| Formula | Symmetry | Theory | Result |
|---|---|---|---|
| AlIrZr | Pnma | DFT-r2SCAN | Al quadrupolar coupling constant C$_Q$ (absolute value) 4.96 MHz; highest Al NQR frequency 1.41 MHz |
| Mn$_4$LiO$_8$ | P2$_1$2$_1$2$_1$ | r2SCAN+U | band gap pressure coefficient -2.8 meV/GPa; calculated slope of E$_g$ versus the natural logarithm of volume 0.33 eV; calculated logarithmic volume derivative of the minimum direct bandgap 0.94 eV; logarithmic volume derivative of the magnetic moment 0.36; hydrostatic bulk modulus 120 GPa |
| V$_2$PrK$_2$RbO$_8$ | P$\bar{3}$m1 | DFT-r2SCAN | minimum vanadium–oxygen bond distance d$_{min}$ 1.65 angstrom; minimum praseodymium–oxygen bond distance d$_{min}$ 2.37 angstrom; minimum potassium–oxygen bond distance d$_{min}$ 2.57 angstrom; minimum rubidium–oxygen bond distance d$_{min}$ 3.09 angstrom |
| SnPd$_7$P$_2$ | I4/mmm | DFT-r2SCAN | CIE L* 79; a* coordinate in CIELAB color space -1; b* (CIELAB color) 8; CIELAB chroma C* 9 |
| Sn$_2$ZnRhSr | P4/nmm | DFT-r2SCAN | mean Bader basin volume V$_{Bader}$ of Sr 19.7 Å³; mean Bader basin volume V$_{Bader}$ of Rh 24.6 Å³; mean Bader basin volume V$_{Bader}$ of Zn 19.9 Å³; mean Bader basin volume V$_{Bader}$ of Sn 26.1 Å³ |
| SnRh$_7$ | Fm$\bar{3}$m | DFT-r2SCAN | distance between nearest rhodium atoms 2.73 angstrom; minimum rhodium–tin bond distance d$_{min}$ 2.73 angstrom |
| Ca2InSn | P4/mmm | DFT-r2SCAN | number of electrons in occupied 5s states per In atom 1.6; occupied In 5s band center relative to the Fermi level -5.34 eV; number of electrons in occupied 5p states per In atom 2.6; occupied In 5p band center relative to the Fermi level -1.74 eV; number of electrons in occupied 5s states per Sn atom 1.7; occupied Sn 5s band center relative to the Fermi level -7.34 eV |
| N$_2$AsF$_5$ | P1 | r2SCAN+rVV10 shifted to the HSE06 gap | principal refractive index at 589 nm (4° from b) 1.35; index of refraction at 44° to the a-axis for a wavelength of 589 nm 1.36; principal refractive index at 589 nm (axis inclined 30° to c) 1.43 |
| NiFeZrSc | P4mm | DFT-r2SCAN | elastic constant C$_{11}$ 205 GPa; elastic constant C$_{12}$ 73.5 GPa; elastic constant C$_{13}$ 60.2 GPa; elastic constant C$_{33}$ 183 GPa; elastic constant C$_{44}$ 37.3 GPa; elastic constant C$_{66}$ 45.0 GPa |
| Ti$_6$BSe$_2$ | P$\bar{6}$2m | DFT-r2SCAN | resistivity–mean free path product along the worst axis 28.0 ×10⁻¹⁶ Ω m² |
| GaMn$_2$Hf$_2$ | P4/mbm | DFT-r2SCAN | Hf atomic magnetic moment μ(Hf) -0.25 μ_B; Mn atomic magnetic moment μ(Mn) 3.05 μ_B |
| Al$_3$CuY$_3$Si$_2$ | P$\bar{6}$2m | DFT-r2SCAN | bulk modulus B 93 GPa |
| C12H10BiCl3N2 | P-1 | r2SCAN+rVV10 | mean Bader basin volume V$_{Bader}$ of N 14.5 Å³; mean Bader basin volume V$_{Bader}$ of H 6.0 Å³; mean Bader basin volume V$_{Bader}$ of C 10.6 Å³; mean Bader basin volume V$_{Bader}$ of Bi 20.5 Å³; mean Bader basin volume V$_{Bader}$ of Cl 32.9 Å³ |
| Nb$_2$AmCs$_2$O$_7$ | Cmcm | DFT-r2SCAN | E$_f$ -2.79 eV/atom |
| BaCmCl$_5$ | C2/c | DFT-HSE06 | calculated direct gap E$_g$^dir 5.41 eV; calculated band gap with SOC 5.16 eV |
| GaMn$_8$Nb$_3$ | R3m | DFT-r2SCAN | logarithmic volume derivative of the magnetic moment 2.09; hydrostatic bulk modulus 85.3 GPa |